First-principles data

Crystal; Symmetry; System; Theory; Remark; Defect formation energy [eV]
Mg₂Rh; Cmcm, no. 63; neutral Va_Mg (12-fold site), Mg-rich environment, 36 atoms per supercell; r2SCAN+D3(BJ)-ATM; doubtful: it includes the strain energy of another functional's geometry; 0.98
Ti₄TaRu₃Cu₂; Cm, no. 8; neutral Ru_Ti (site 3 of 4), 30-atom supercell, referenced to the pure elements; DFT (PBEsol); -; 1.26
Ti₃MoSi₄; Pm, no. 6; neutral Ti_Mo, 32-atom supercell, referenced to the pure elements; r2SCAN meta-GGA; -; -1.16
InGaSTe; Pm, no. 6; neutral Va_S (next to 1 Ga and 2 In), 32-atom supercell, referenced to the pure elements; HSE06 hybrid DFT; doubtful: it includes the strain energy of another functional's geometry; 2.40
Bi3PS3; P21/m; neutral Bi vacancy (next to 3 P and 3 S), 28-atom cell, from the pure elements; HSE06 hybrid DFT; doubtful: it includes the strain energy of another functional's geometry; 3.53
SrRh₂P₂; I4/mmm, no. 139; neutral Va_Sr, 25-atom supercell, referenced to the pure elements; SevenNet-l3i5 (machine-learned potential); -; 2.01
Ge3Si2; I41/amd; neutral Si-on-Ge antisite (next to 4 Ge), 30-atom cell, Ge-rich; r2SCAN meta-GGA; -; -0.01
Cr₂MoVO₆; R3, no. 146; neutral Va_Cr (site 1 of 2), 40-atom supercell, referenced to the pure elements; r2SCAN meta-GGA; doubtful: it includes the strain energy of another functional's geometry; 1.71
Ti₂Mo₆CN₃; C2, no. 5; neutral Va_Mo (next to 3 N), 36-atom supercell, referenced to the pure elements; MS-PBEl; doubtful: it includes the strain energy of another functional's geometry; 2.55
Pb2CdSe2Te; Immm; neutral Te vacancy, 30-atom cell, from the pure elements; DFT-LDA; doubtful: it includes the strain energy of another functional's geometry; 2.28
RuNi₂Cu; P6̄m2, no. 187; neutral Ru_Cu, 36-atom supercell, referenced to the pure elements; PET-OMat-S (machine-learned potential); -; 0.73
Ga₃B₂P₅; R3m, no. 160; neutral Va_B (site 2 of 2), 30-atom supercell, referenced to the pure elements; rMS-RPBEl; doubtful: it includes the strain energy of another functional's geometry; 1.95
Ba₄Au₅Ge₃; Cm, no. 8; neutral Va_Ge (next to 3 Au), 36-atom supercell, referenced to the pure elements; HSE06 hybrid DFT; doubtful: it includes the strain energy of another functional's geometry; 1.14
WPt₁₄Pd; P4/mmm, no. 123; neutral Pd_Pt (site 3 of 5), 32-atom supercell, referenced to the pure elements; PET-OMat-S (machine-learned potential); -; -0.05
CdHgSSe; Pmn2₁, no. 31; neutral Hg_Cd, 32-atom supercell, referenced to the pure elements; BLYP; doubtful: it includes the strain energy of another functional's geometry; 0.69
NbPt12Zn3; P4/mmm; neutral Pt-on-Zn antisite (site 2 of 2), 32-atom cell, from the pure elements; r2SCAN+SOC; doubtful: it includes the strain energy of another functional's geometry; 1.55
Ti₄Fe₅Al; P4/mmm, no. 123; neutral Va_Fe (next to 6 Fe and 8 Ti), 40-atom supercell, referenced to the pure elements; HSE06 hybrid DFT; doubtful: it includes the strain energy of another functional's geometry; 2.05
SnGeSi₆; Pmm2, no. 25; neutral Va_Sn, 32-atom supercell, referenced to the pure elements; DFT (PBEsol); -; 2.27
Ru3NiAl6; Amm2; neutral Ru vacancy (next to 9 Al, 1 Ni and 4 Ru), 30-atom cell, from the pure elements; r2SCAN+SOC; doubtful: it includes the strain energy of another functional's geometry; 2.18
Hf₂CoAl₈; P4/mmm, no. 123; neutral Va_Al (site 1 of 3), 33-atom supercell, referenced to the pure elements; r2SCAN+SOC; doubtful: it includes the strain energy of another functional's geometry; 1.34
Hf₁₀Ga₆C; P3̄1m, no. 162; neutral Va_Hf (site 3 of 3), 34-atom supercell, referenced to the pure elements; PET-OMat-S (machine-learned potential); -; 3.66
Ti₂PdSi₂; P4/mbm, no. 127; neutral Va_Pd, 30-atom supercell, referenced to the pure elements; DFT-LDA; doubtful: it includes the strain energy of another functional's geometry; 3.34
CdZn3S3Se; Amm2; neutral S vacancy (next to 1 Cd and 3 Zn), 32-atom cell, from the pure elements; DFT (PBEsol); -; 2.69
GaAl₂N₃; P31m, no. 157; neutral Va_Al (site 2 of 2), 36-atom supercell, referenced to the pure elements; vdW-DF-cx; doubtful: it includes the strain energy of another functional's geometry; 9.61
Nb5WCN5; Cm; neutral N vacancy (site 2 of 5), 36-atom cell, from the pure elements; r2SCAN+D3(BJ); -; 3.38
Pd₇Te; Fm3̄m, no. 225; neutral Va_Pd (next to 12 Pd), Te-rich environment, 32 atoms per supercell; optB86b-vdW; doubtful: it includes the strain energy of another functional's geometry; 1.45
Sc₃Si₅; P31m, no. 157; neutral Siᵢ, Sc-rich environment, 24 atoms per supercell; r2SCAN+D3(BJ); -; 3.09
MgZn₇O₈; C2, no. 5; neutral Va_O (site 3 of 4), 32-atom supercell, referenced to the pure elements; WC; doubtful: it includes the strain energy of another functional's geometry; 4.44
RaPdO2; Cmcm; neutral O vacancy, 32-atom cell, from the pure elements; HSE06 hybrid DFT; doubtful: it includes the strain energy of another functional's geometry; 2.75
In₃Ga₃Al₂N₈; Pm, no. 6; neutral Va_N (site 8 of 8), 32-atom supercell, referenced to the pure elements; r2SCAN+D3(BJ)-ATM; doubtful: it includes the strain energy of another functional's geometry; 3.40
Ir2RhCo4Ni; P4/mmm; neutral Rh-on-Ir antisite (next to 8 Co and 4 Ni), 32-atom cell, from the pure elements; DFT (PBEsol); -; 0.15
SnBiSe; P3m1, no. 156; neutral Bᵢ, 24-atom supercell, referenced to the pure elements; DFT-LDA; -; 2.66